According to DFT-PBE, SnSiO4 (F-43m) has a theoretical bandgap energy of 2.98 eV.

According to DFT-PBE, the zirconium niobium tantalum nitride ZrNb₂TaN₄ (Cm, no. 8) has an atomic volume of 11.3 Å^3/atom.

According to DFT-PBEsol, PbZnSSe (R3m) has a heat of formation of -0.46 eV per atom.

At the PBE+D3(BJ) level, t-Se (at 2 GPa) shows a ΔV/V of -6.466 %.